Ti4GaTe8 (space group F-43m) was studied in r2SCAN+rVV10, where its slope of ln(magnetic moment) vs. ln(volume) equals 0.61 and its bulk modulus of elasticity equals 48.2 GPa.

Within hybrid DFT (HSE06), Nb4SnBa6O18 (space group R-3m) is found to have a calculated minimum vertical gap between the valence and conduction bands of 4.77 eV, a bandgap calculated with spin–orbit coupling (SOC) of 4.76 eV and a calculated spin-orbit-corrected direct band-gap energy of 4.76 eV.

Within r2SCAN+U, Fe2OF3 (space group Amm2) is found to have an opposite-spin valence band edge below the VBM of 1.43 eV and an onset of opposite-spin states above the bottom of the conduction band of 2.32 eV.

CoTh6Cl15 (space group Im-3m) was studied in r2SCAN+rVV10, where its formation energy from the elements equals -2.2 eV/atom.